Calculated properties

Task: estimate the DFT-r2SCAN result for Rb2CdSn in Cmcm.
Answer: orientationally averaged effective hole mass (harmonic average) 0.950 mₑ

Q: What does DFT-r2SCAN give for ordered BaS0.8Te0.2 in I4/m, tetragonal (remark: doubtful)?
A: The orientationally averaged effective hole mass (harmonic average) is 0.698 mₑ.

Task: estimate the rev-vdW-DF2 result for HfP2O6F2 in P-3m1, trigonal (remark: doubtful).
Answer: orientationally averaged effective hole mass (harmonic average) 2.194 mₑ

Q: What does DFT-PBEsol give for Cs2K2ZnSb2 in R-3m, rhombohedral?
A: The orientationally averaged effective hole mass (harmonic average) is 1.354 mₑ, the modulus of rigidity (Hill average) is 6.20 GPa, the aggregate Young's modulus Y (VRH) is 15.83 GPa, the elastic stiffness coefficient c11 is 21.12 GPa, the elastic stiffness coefficient c12 is 7.83 GPa and the elastic stiffness coefficient c13 is 4.21 GPa.

Q: What does optB86b-vdW give for SnGeSe2Te2 in P1, triclinic (remark: doubtful)?
A: The orientationally averaged effective hole mass (harmonic average) is 0.310 mₑ.

Task: estimate the DFT (LDA) result for InGaAl3Sb5 in Imm2, orthorhombic.
Answer: orientationally averaged effective hole mass (harmonic average) 0.096 mₑ

Q: What does r²SCAN+D3(BJ) give for a sheet of CuAsO2 in P-1 (2 layers)?
A: The orientationally averaged effective hole mass (harmonic average) is 1.368 mₑ.

Task: estimate the DFT-r2SCAN result for Ir4Bi3SbSe4 in R3, rhombohedral.
Answer: orientationally averaged effective hole mass (harmonic average) 0.368 mₑ, median photon energy of the optical transitions 3.033 eV and energy relative to the composition-weighted average of IrBiSe and IrSbSe in their P213 forms 3.955 meV per atom

Task: estimate the r²SCAN+rVV10 result for a sheet of HfSnS4 in C2/c (1 layer).
Answer: orientationally averaged effective hole mass (harmonic average) 0.464 mₑ

Q: What does DFT (LDA) give for CsAlSe2 in C2/c, monoclinic?
A: The orientationally averaged effective hole mass (harmonic average) is 1.518 mₑ.

Task: estimate the mTASK result for Cd2MgZn5Te8 in Cm, monoclinic.
Answer: orientationally averaged effective hole mass (harmonic average) 0.291 mₑ

Q: What does DFT (LDA) give for RbCdBiBr2Cl4 in C2, monoclinic?
A: The orientationally averaged effective hole mass (harmonic average) is 2.349 mₑ and the energy relative to the composition-weighted average of RbCdBiBr6 and RbCdBiCl6 in their P312 forms is -1.399 meV per atom.